Calculated properties

| formula | case | functional | remark | vertical emission energy if radiative (electron capture at charge +1) [eV] | vertical photoionization energy (electron release from charge 0) [eV] | vertical emission energy if radiative (hole capture at charge 0) [eV] | vertical photoionization energy (hole release from charge +1) [eV] |
|---|---|---|---|---|---|---|---|
| α-alumina | V_{O}-Mg_{Al} complex, spin magnetic moments of 0 and 1 μB in charge states +1 and 0, respectively | r2SCAN | such energies were too low in their lab check | 2.53 | 5.62 | 1.53 | 4.62 |